Simulation summary

[RPBE on rescaled rev-vdW-DF2 geometries] substitutional Ir at a top-layer Si site of the Si-terminated tetragonal MoSi2(112) surface, iridium relaxes away from the ideal site (remark: the same calculation in rev-vdW-DF2 missed its lab check on pure metals; a whole plane shifted sideways, so it may depend on the slab's size): substitutional energy of Ir at the Si site (μ_Ir and μ_Si from the pure solids) = 0.99 eV, E_segr from a like site at 4.4 Å depth to this site (negative if exothermic) = -1.57 eV